First-principles data

oxygen vacancy with 2 incorporated hydrogen atoms near the interface of amorphous HfO$_{2}$ on amorphous SiO$_{2}$, in the amorphous HfO$_{2}$, 2.7 Å away from interface 1 by hybrid DFT (HSE06) (remark: one site in one model; the glass itself may hold the carrier; this method missed its lab check) -> trap energy E$_{T}$ − E$_{V}$ for the 0/-2 transition, with respect to the a-HfO$_{2}$ valence band 4.86 eV